Calculated properties

an O vacancy with added 2 F near the interface of amorphous SiO2 on amorphous InGaZnO4, 3.1 Å into the amorphous InGaZnO4 from interface 2
functional: HSE06
remark: one site in one model; not checked against measurements
total energy gain from adding 2 free F atoms, charge state 0 throughout: 9.04 eV
total binding energy with respect to 2 isolated F atoms (positive = stable), Fermi level at the a-InGaZnO4 conduction band edge: 9.04 eV